MACE-MPA-0 (machine-learned potential) run on tetragonal NbNi4Al5 (P4/mmm) (remark: without LO-TO splitting) finished: maximum zone-center phonon frequency (no LO-TO splitting) = 342 cm-1
GGA-PBEsol run on orthorhombic MoCoNi2 (Cmcm) (remark: without LO-TO splitting) finished: maximum zone-center phonon frequency (no LO-TO splitting) = 285 cm-1
rVV10 run on monoclinic Hf3Zr2S4Se6 (Cm) (remark: without LO-TO splitting) finished: maximum zone-center phonon frequency (no LO-TO splitting) = 305 cm-1
GGA-PBEsol run on tetragonal Zr4Al (I4/m) (remark: without LO-TO splitting) finished: maximum zone-center phonon frequency (no LO-TO splitting) = 246 cm-1
SevenNet-l3i5 (machine-learned potential) run on HfTa5Mo4 (P4/mmm) (remark: without LO-TO splitting) finished: maximum zone-center phonon frequency (no LO-TO splitting) = 199 cm-1
PET-OMAD-S (machine-learned potential) run on rhombohedral Sc2BiSe (R3m) (remark: without LO-TO splitting) finished: maximum zone-center phonon frequency (no LO-TO splitting) = 245 cm-1
GGA-PBEsol run on BaPt2Sb2 (C2/m) (remark: without LO-TO splitting) finished: maximum zone-center phonon frequency (no LO-TO splitting) = 176 cm-1
GGA-PBEsol run on RuIrCuAl (P4mm) (remark: without LO-TO splitting) finished: maximum zone-center phonon frequency (no LO-TO splitting) = 337 cm-1
PET-OMat-S (machine-learned potential) run on monoclinic FeNi4 (C2/m) (remark: without LO-TO splitting) finished: maximum zone-center phonon frequency (no LO-TO splitting) = 273 cm-1
GGA-PBEsol run on SrPtH4 (Immm) (remark: without LO-TO splitting) finished: maximum zone-center phonon frequency (no LO-TO splitting) = 2098 cm-1
GGA-PBEsol run on Pt5AgZn6 (Cmmm) (remark: without LO-TO splitting) finished: maximum zone-center phonon frequency (no LO-TO splitting) = 214 cm-1
GGA-PBEsol run on monoclinic Ni2AuAgSn4 (C2/m) (remark: without LO-TO splitting) finished: maximum zone-center phonon frequency (no LO-TO splitting) = 222 cm-1